Calculated properties

## monolayer CuInP2S6 in the CuInP2S6-type structure, ε_biaxial = -4%, optimized from a polar input structure, P along +z
HSE06 on r2SCAN+rVV10 geometries results
remark: not checked against measurements
out-of-plane 2D polarisation (positive upwards): 4.240 pC/m
out-of-plane electrostatic potential difference Δφ, vacuum above minus below: 0.479 V